Computed values

Na interstitial near the amorphous HfO2/amorphous In3GaZn2O8 interface, 0.5 Å into the amorphous In3GaZn2O8 from interface 2, bonded to 5 O + 1 Zn at charge +1
functional: TASK
remark: one site in one model; shallow levels aren't counted; includes a wider rearrangement of the stack
charge state stable throughout the band gap of amorphous In3GaZn2O8: 1 e

C on O's site near the interface of amorphous Al2O3 on amorphous In3GaZn2O8, 0.3 Å into the amorphous Al2O3 from interface 1
functional: r²SCAN
remark: one site in one model; shallow levels aren't counted; includes a wider rearrangement of the stack
charge state stable throughout the band gap of amorphous In3GaZn2O8: 6 e